Simulation summary

According to DD-r2SCANH with spin-orbit coupling, monoclinic Ti3Bi4O12 has a DD-r2SCANH minimum direct gap minus fundamental gap of 0.15 eV. According to r²SCAN, CdIr5NiMgB2 [P2/m, #10] has a modulus of rigidity of 108 GPa and a modulus of elasticity in tension of 283 GPa.